Simulation summary

When diffusion of the N vacancy along the Σ3 (112)[1-10] symmetric tilt grain boundary in rock-salt TiN is calculated with RPBE (remark: not checked against measurements), the E_segr vs the same defect in bulk TiN (<0 = bound) is -0.35 eV.

When the reaction O2* → 2 O* on Ru(0001) precovered with 2.9 PF3 per nm² (1.02 nm² cell) is calculated with RPBE//rev-vdW-DF2 (remark: an adsorbed state may be short-lived; the saddle is mainly another motion than the bond's breaking), the ETS − EIS, with the adsorbed reactant as initial state is 0.20 eV.